Y4CTe2 (C2/m) was studied in r2SCAN+rVV10, where its plasma frequency equals 1.44 eV, its rms Fermi velocity equals 2.62 ×10⁵ m/s, its resistivity times mean free path equals 66.1 ×10⁻¹⁶ Ω m², its lowest plasma frequency equals 1.13 eV, its highest plasma frequency equals 1.90 eV and its resistivity times mean free path along best axis equals 40.6 ×10⁻¹⁶ Ω m².

Sr2LaRh (P4/nmm, tetragonal) was studied in r2SCAN, where its plasma frequency equals 2.13 eV, its rms Fermi velocity equals 3.64 ×10⁵ m/s, its resistivity times mean free path equals 44.2 ×10⁻¹⁶ Ω m², its lowest plasma frequency equals 0.56 eV, its highest plasma frequency equals 2.58 eV and its resistivity times mean free path along best axis equals 30.3 ×10⁻¹⁶ Ω m².

La5GaGe2 (I4/mcm, tetragonal) was studied in r2SCAN, where its plasma frequency equals 1.34 eV, its rms Fermi velocity equals 1.71 ×10⁵ m/s, its resistivity times mean free path equals 51.8 ×10⁻¹⁶ Ω m², its lowest plasma frequency equals 1.23 eV, its highest plasma frequency equals 1.39 eV and its resistivity times mean free path along best axis equals 47.0 ×10⁻¹⁶ Ω m².

Within r2SCAN, Ca2Cu (C2/m, monoclinic) is found to have a plasma frequency of 2.97 eV, a rms Fermi velocity of 3.93 ×10⁵ m/s, a resistivity times mean free path of 23.7 ×10⁻¹⁶ Ω m², a lowest plasma frequency of 2.56 eV, a highest plasma frequency of 3.27 eV and a resistivity times mean free path along best axis of 20.7 ×10⁻¹⁶ Ω m².

Within r2SCAN+rVV10, La3CoBi (Cmmm) is found to have a plasma frequency of 2.10 eV, a rms Fermi velocity of 2.54 ×10⁵ m/s, a resistivity times mean free path of 31.4 ×10⁻¹⁶ Ω m², a lowest plasma frequency of 1.36 eV, a highest plasma frequency of 2.74 eV and a resistivity times mean free path along best axis of 21.0 ×10⁻¹⁶ Ω m².

Zr5B6 (Cmmm) was studied in r2SCAN, where its plasma frequency equals 3.63 eV, its rms Fermi velocity equals 3.94 ×10⁵ m/s, its resistivity times mean free path equals 16.8 ×10⁻¹⁶ Ω m², its lowest plasma frequency equals 1.68 eV, its highest plasma frequency equals 5.40 eV and its resistivity times mean free path along best axis equals 8.12 ×10⁻¹⁶ Ω m².

BaLa2Ru (R-3m) was studied in r2SCAN, where its plasma frequency equals 2.00 eV, its rms Fermi velocity equals 3.08 ×10⁵ m/s, its resistivity times mean free path equals 40.8 ×10⁻¹⁶ Ω m², its lowest plasma frequency equals 1.91 eV, its highest plasma frequency equals 2.15 eV and its resistivity times mean free path along best axis equals 33.0 ×10⁻¹⁶ Ω m².

La4SnSb (C2/c, monoclinic) was studied in r2SCAN, where its plasma frequency equals 1.63 eV, its rms Fermi velocity equals 2.34 ×10⁵ m/s, its resistivity times mean free path equals 48.0 ×10⁻¹⁶ Ω m², its lowest plasma frequency equals 1.21 eV, its highest plasma frequency equals 2.20 eV and its resistivity times mean free path along best axis equals 29.5 ×10⁻¹⁶ Ω m².

Within r2SCAN, Ba2AlGe (P21/m) is found to have a plasma frequency of 0.31 eV, a rms Fermi velocity of 1.70 ×10⁵ m/s, a resistivity times mean free path of 956 ×10⁻¹⁶ Ω m², a lowest plasma frequency of 0.23 eV, a highest plasma frequency of 0.40 eV and a resistivity times mean free path along best axis of 646 ×10⁻¹⁶ Ω m².

Ca3Ge2 (P4/mbm, tetragonal) was studied in r2SCAN, where its plasma frequency equals 1.28 eV, its rms Fermi velocity equals 2.02 ×10⁵ m/s, its resistivity times mean free path equals 69.2 ×10⁻¹⁶ Ω m², its lowest plasma frequency equals 0.92 eV, its highest plasma frequency equals 1.80 eV and its resistivity times mean free path along best axis equals 42.2 ×10⁻¹⁶ Ω m².

Within r2SCAN, rock-salt neptunium nitride is found to have a plasma frequency of 3.40 eV, a rms Fermi velocity of 3.31 ×10⁵ m/s, a resistivity times mean free path of 17.4 ×10⁻¹⁶ Ω m² and a spin polarisation of current of -39 %.

Within r2SCAN, LaSn (Cmcm, orthorhombic) is found to have a plasma frequency of 2.51 eV, a resistivity times mean free path of 30.6 ×10⁻¹⁶ Ω m², a lowest plasma frequency of 1.99 eV, a highest plasma frequency of 3.18 eV and a resistivity times mean free path along best axis of 20.3 ×10⁻¹⁶ Ω m².